Simulation summary

- PtS1.771Se0.229 (space group P-3m1), disordered solid solution: DFT-HSE06 theoretical energy gap including spin-orbit interaction 1.14 eV, theoretical minimum direct band gap 1.61 eV
- Zn0.123Mg0.877O (space group Fm-3m), disordered solid solution: DFT-HSE06 theoretical energy gap including spin-orbit interaction 5.57 eV
- Ba0.246Ca0.754O (space group Fm-3m), random alloy: DFT-HSE06 theoretical energy gap including spin-orbit interaction 4.22 eV
- Zn0.378Pb0.622Se (space group Fm-3m), disordered solid solution: DFT-HSE06 (remark: The cell didn't keep the structure that is given, since its atoms moved up to 1.2 Å from their sites, so its values are those of a distorted form) theoretical energy gap including spin-orbit interaction 1.36 eV
- Sr0.5Ba1.5ZnWO6 (space group Fm-3m), disordered solid solution: DFT-HSE06 theoretical energy gap including spin-orbit interaction 4.49 eV, theoretical minimum direct band gap 4.57 eV, theoretical bowing constant of the band gap 0.06 eV
- In0.375Ga0.625Se (space group R3m), random alloy: DFT-HSE06 theoretical energy gap including spin-orbit interaction 1.50 eV, theoretical bowing constant of the band gap 0.26 eV
- AgGaTe0.75S1.25 (space group I-42d), random alloy: DFT-HSE06 theoretical energy gap including spin-orbit interaction 1.40 eV
- Cu0.1Ag0.9AlO2 (space group R-3m), disordered solid solution: DFT-HSE06 theoretical energy gap including spin-orbit interaction 2.76 eV, lowest direct bandgap Eg^dir at the computed k-points 4.11 eV, theoretical bowing constant of the band gap 1.23 eV
- Ag0.75Cu0.25AlS2 (space group I-42d), disordered solid solution: DFT-HSE06 theoretical energy gap including spin-orbit interaction 2.96 eV, theoretical bowing constant of the band gap 1.02 eV
- TiSe0.125O1.875 (space group Pbca), disordered solid solution: DFT-HSE06 theoretical energy gap including spin-orbit interaction 2.14 eV
- Sb2S0.312Se2.688 (space group Pnma), disordered solid solution: DFT-HSE06 theoretical energy gap including spin-orbit interaction 1.47 eV, theoretical minimum direct band gap 1.67 eV, theoretical bowing constant of the band gap 0.16 eV
- Bi4InS7 (space group Cm): r²SCAN+rVV10 theoretical energy gap including spin-orbit interaction 0.00 eV
- Cu2ZnSn0.375Ge0.625S4 (space group I-4), disordered solid solution: DFT-HSE06 theoretical energy gap including spin-orbit interaction 1.63 eV, theoretical bowing constant of the band gap 0.19 eV
- Cu0.5Ag1.5CdGeS4 (space group Pmn21), disordered solid solution: DFT-HSE06 theoretical energy gap including spin-orbit interaction 1.64 eV, theoretical bowing constant of the band gap 0.48 eV
- YTa0.1Nb0.9O4 (space group C2/c), disordered solid solution: DFT-HSE06 theoretical energy gap including spin-orbit interaction 5.25 eV, theoretical minimum direct band gap 5.41 eV, theoretical bowing constant of the band gap 0.50 eV
- Ag0.25Cu0.75InTe2 (space group I-42d), disordered solid solution: DFT-HSE06 theoretical energy gap including spin-orbit interaction 0.82 eV, theoretical bowing constant of the band gap 0.06 eV
- LuAs0.75V0.25O4 (space group I41/amd), disordered solid solution: DFT-HSE06 theoretical energy gap including spin-orbit interaction 5.23 eV
- Al0.75In1.25O3 (space group R-3c), disordered solid solution: DFT-HSE06 theoretical energy gap including spin-orbit interaction 3.57 eV
- CuBS1.25Se0.75 (space group I-42d), random alloy: DFT-HSE06 theoretical energy gap including spin-orbit interaction 2.49 eV, theoretical bowing constant of the band gap 0.51 eV
- HgTe0.5Se0.5 (space group P3221), disordered solid solution: DFT-HSE06 theoretical energy gap including spin-orbit interaction 1.11 eV, theoretical minimum direct band gap 1.29 eV, theoretical bowing constant of the band gap 0.23 eV
- Sn0.25Zn0.75O (space group P63mc), disordered solid solution: DFT-HSE06 (remark: The cell didn't keep the structure that is given, since its atoms moved up to 1.8 Å from their sites, so its values are those of a distorted form) theoretical energy gap including spin-orbit interaction 1.81 eV
- Hf0.875Zr0.125SiO4 (space group I41/amd), random alloy: DFT-HSE06 theoretical energy gap including spin-orbit interaction 6.77 eV
- Ba0.25Sr0.75WO4 (space group I41/a), disordered solid solution: DFT-HSE06 theoretical energy gap including spin-orbit interaction 6.09 eV, theoretical bowing constant of the band gap 0.05 eV
- ZnGeP1.5As0.5 (space group I-42d), disordered solid solution: DFT-HSE06 theoretical energy gap including spin-orbit interaction 1.75 eV, theoretical minimum direct band gap 1.94 eV, theoretical bowing constant of the band gap 0.22 eV